Simulation summary

With HSE06 on r2SCAN geometries, we obtain for an O atom (bonded to 3 In; 3.00 Å from the defect) at an O vacancy (charge +2; the missing O was bonded to 2 In and 1 Ga; nearest metals Ga at 1.8 Å, In at 2.5 Å, In at 2.6 Å, In at 2.9 Å and In at 3.4 Å) in a-InGaO (In:Ga = 2:1) (remark: such values missed their lab check; a learned potential made the glass; includes a lasting rearrangement of the glass) a ¹⁷O quadrupole coupling C_Q (eQV_zz/h) of 4.31 MHz. With r2SCAN-D4//ωB97X-D3(BJ), we obtain for the gas-phase dissociative ionization e⁻ + NiH(dmap) → NiH + dmap⁺ (rearranged) + 2 e⁻ (dmap: 1-dimethylamino-2-propoxo) (remark: not checked against measurements) a 0 K thermochemical limit for the reaction of 8.90 eV. Calculations on an O atom (bonded to 3 Ga; 3.53 Å from the defect) at interstitial H (charge -1; as a hydroxyl; nearest metals Ga at 2.4 Å, Ga at 2.7 Å, Ga at 2.8 Å, Ga at 2.9 Å and Ga at 3.1 Å) in Ga2O3 (amorphous) with r2SCAN meta-GGA (remark: such values missed their lab check; a learned potential made the glass; metals trap two of the electrons, and in HSE06 such forms are almost never as stable as charge +1; the sign means little, as η is near 1) yield a ¹⁷O quadrupole coupling C_Q (eQV_zz/h) of 4.49 MHz and a ηQ of 0.97. Calculations on the band of the Si-O stretch of OH bonded to Si (mixed with the motion of the slab's own bonds; bend of OH bonded to Si; one mode per cell) at the reacting site before the step O-HfCl3* + H2S → O-HfCl2(SH)* + HCl (earlier: HfCl4 binds at O-H and loses Cl as HCl) on (101) surface of α-cristobalite SiO2 with 4.9 Q³ silanols/nm² (1.6 nm² cell) with DFT (PBEsol) (remark: not checked against measurements) yield an IR band intensity per simulation cell (electric field along the surface normal) of 2.5 km/mol. Calculations on the gas-phase dissociation MoCpMe⁺ → MoMe⁺ + Cp with ωB97M-V//ωB97X-D3(BJ) (remark: not checked against measurements) yield a D(0 K) of 4.33 eV. Calculations on the self-trapped-hole peroxide state (q = +2) in a-In-Ga-Zn-O with In:Ga:Zn = 1:1:2 (Fermi level at the conduction band minimum, against the perfect film) with HSE06 hybrid DFT (remark: a learned potential made the glass; not checked against measurements, and a related check on crystals missed) yield a standard deviation over sites at the top of the valence band of the formation energy (charge +2) of 0.20 eV. With PBEsol ΔSCF on r2SCAN+rVV10 geometries, we obtain for a Zn atom (bonded to 2 C) of gaseous diisopropylzinc (Zn(iPr)2) (isolated molecule) (remark: its lab check passed, but lacked some of these elements) a core-level Zn 2p3/2 binding-energy shift (relative to Zn bonded to 2 C in gaseous ZnMe2) of -0.48 eV. Calculations on the reaction Zn(C2H5)* + F* + Zn(C2H5)2(g) → Zn(C2H5)2* + ZnF(C2H5)(g) at a top Zn atom (originally bonded to 4 F and 1 O) on fluorinated (10-10) facet of wurtzite-phase ZnO carrying 11.9 F per square nanometre (1.34 nm² cell) with HSE06-D3(BJ)//r2SCAN+rVV10 (remark: not checked against measurements; a state may be metastable; the surface is metastable, as it has a lower form) yield a reaction energy of ligand uptake of 0.37 eV. Calculations on the gas-phase dissociation SiMeCl3⁻ → SiMeCl2 + Cl⁻ with ωB97M-V//ωB97X-D3(BJ) (remark: not checked against measurements) yield a D(0 K) of 1.52 eV. With harmonic transition-state theory on RPBE//rev-vdW-DF2, we obtain for the reaction SiF3I(a) → SiF2I(a) + F(a) on IrSi(011), Si termination, b < a < c axis convention (remark: the path may rise further; only an estimate, as no saddle converged; further bonds break past the saddle; the reactant is unbound in this method, so this means little) a log₁₀ of the forward rate constant kf (s⁻¹) at 200 °C of 5.1, a log₁₀ of the forward rate constant kf (s⁻¹) at 300 °C of 6.4 and a log₁₀ of the forward rate constant kf (s⁻¹) at 400 °C of 7.3. With DD-RSH-CAM, we obtain for Ti on Al's site in YAl3N4 (Cm) (an ordered alloy, on the 2a site with 4 N neighbours at a mean 1.95 Å) (remark: a further charge may be stable; this method missed its lab check) a most positive thermodynamically stable charge state of 1 e and a minimum stable charge q_min of 0.00 e. Calculations on isolated Ga atom on a suspended pristine 1T-ZrS2 monolayer with r2SCAN+rVV10 (remark: this method missed its lab check) yield an E_ads at the most favorable site, referenced to the isolated atom, positive for binding of 2.47 eV and a lowest-energy-site energy with respect to bulk gallium of 0.56 eV. With r2SCAN molecular dynamics, we obtain for one impact of a neutral 4 eV Xe atom on bare Pt(111) (incident at 45° from the normal, on a line that passes 1.30 Å from Pt at the top and 0.93 Å from Pt at the top, slab at 0 K, depths below the host's highest atom, negative above it) (remark: one trajectory, not a mean) an E_kin,proj(t = 160.2 fs) of 1.77 eV, an E_kin,proj(t = 172.2 fs) of 1.65 eV, an E_kin,proj(t = 250.2 fs) of 2.19 eV, an E_kin,proj(t = 286.2 fs) of 2.28 eV, an E_kin,proj(t = 322.2 fs) of 2.28 eV and an E_kin,proj(t = 394.2 fs) of 2.21 eV. With r2SCAN+rVV10, we obtain for the band of the Si-O stretch of O bonded to two Hf and Si (mixed with the skeletal bend at Si bonded to three C and O; one mode per cell) at the reacting site after the step O-H* + SiMe3(NMe2) → O-SiMe3* + HNMe2 on hydroxylated monoclinic HfO2(001), with 7.6 bridging OH per nm² (1.1 nm² cell) (remark: not checked against measurements; the product may have lower forms) an IR band intensity per simulation cell (electric field along the surface normal) of 190 km/mol. With r2SCAN + T-matrix and Boltzmann transport, we obtain for a B_{Sb} center in AlSb (charge -2, no free-carrier scattering, 1e20 defects/cm³) (remark: this method missed its lab check on dopants that give free carriers; the defect's scattering is probably a little low) a κph at 300 K for a 20 nm phonon-boundary scattering length of 4.04 W/mK, a κph at 300 K for a 100 nm phonon-boundary scattering length of 8.10 W/mK and a κph at 300 K for a 1000 nm phonon-boundary scattering length of 15.7 W/mK. Calculations on Na-for-W substitution in a freestanding 2H-phase WS2 monolayer with rev-vdW-DF2 (remark: a lower bound, as the guest's own compounds aren't counted; not checked against measurements) yield a formation energy in charge state 0, W-rich conditions, with Na in equilibrium with bcc Na of 5.05 eV and a formation energy in charge state 0, S-rich conditions, with Na in equilibrium with bcc Na of 2.56 eV. Calculations on the gas-phase dissociation AlH2(OMe)⁺ → AlH(OMe) + H⁺ with ωB97M-V//ωB97X-D3(BJ) (remark: not checked against measurements) yield a D(0 K) of 7.30 eV. Calculations on the gas-phase dissociative electron attachment e⁻ + TaCl3(NEtMe) → TaCl3⁻ + NEtMe with ωB97M-V//ωB97X-D3(BJ) (remark: not checked against measurements; a ground state's spin is unsure) yield a 0 K thermochemical limit for the reaction of 2.46 eV. Calculations on tetragonal YCoGa5 (P4/mmm, No. 123) (r2SCAN structure) with r2SCAN with spin–orbit coupling + Boltzmann transport with a constant mean free path (remark: the same calculation in r2SCAN missed its lab check; the mean Hall coefficient's sign depends on the scattering that is assumed) yield a weak-field ordinary Hall coefficient at 295 K with the magnetic field along the a axis of 2.17 ×10⁻¹⁰ m³/C, a RH (ordinary, B → 0, B ∥ c, T = 295 K, negative if electron-like) of -1.98 ×10⁻¹⁰ m³/C and a low-field ordinary Hall constant at 295 K, averaged over field directions (positive if hole-like) of 0.788 ×10⁻¹⁰ m³/C. With r2SCAN meta-GGA, we obtain for cubic CoSi2 (Fm-3m, No. 225) (fluorite-type structure, in tension along [110], other stresses relaxed) an interatomic distance of the most elongated Co-Si neighbor pair at 0% strain in tension of 2.300 Å, an interatomic distance of the most elongated Co-Si neighbor pair at 1% strain in tension of 2.307 Å, an interatomic distance of the most elongated Co-Si neighbor pair at 2.5% strain in tension of 2.319 Å, an interatomic distance of the most elongated Co-Si neighbor pair at 5% strain in tension of 2.344 Å, an interatomic distance of the most elongated Co-Si neighbor pair at 7.5% strain in tension of 2.374 Å and an interatomic distance of the most elongated Co-Si neighbor pair at 10% strain in tension of 2.407 Å. With ωB97X-D3(BJ), we obtain for the TS for the gas-phase reaction of SiCl3(CH2CH2CH3) with Si(NH2)4 to give SiCl2(NH2)(CH2CH2CH3) and SiCl(NH2)3 (singlet path; second reactant: a molecular model of an amino group; surface modeled: silicon nitride) a magnitude of the imaginary vibrational frequency of 106 cm^-1 and a Hirshfeld charge of the first reactant fragment of -0.23 e. Calculations on bis(acetylacetonato)dioxomolybdenum adsorbed on amorphous MoO3 with 4.1 OH per nm² (a model of molybdenum's native oxide) (1.46 nm² cell) with r2SCAN+rVV10 (remark: not checked against measurements; one patch of a glass that a learned potential made) yield a molecular adsorption energy (negative if bound) of -1.75 eV. Calculations on the gas-phase reaction Ir(EtCp)(chd) → Ir(chd) + EtCp (chd: 1,3-cyclohexadiene) with r2SCAN-D4//PBE0-D3(BJ) (remark: not checked against measurements) yield a reaction enthalpy for bond cleavage at 298 K of 491.0 kJ mol⁻¹. With ωB97M-V/SMD//B3LYP-D4, we obtain for the cleavage of the Si–O bond by H2O2 (O–O bond retained) in water for the Si(OH)3-OSiH3 cluster model of SiO2 (3 further explicit waters, etchant at 1 mol/L, associative path) (remark: this method missed its lab check) a maximum Gibbs energy rise from the reactants or any minimum to a later transition state at 25 °C of 89.8 kJ mol⁻¹, a log10 of the pseudo-first-order Eyring rate constant per bond in s⁻¹ at 25 °C and 1 mol/L etchant of -2.9 and a log k2 (Eyring, per bond, k2 in M⁻¹ s⁻¹, 25 °C, infinite dilution) of -2.9.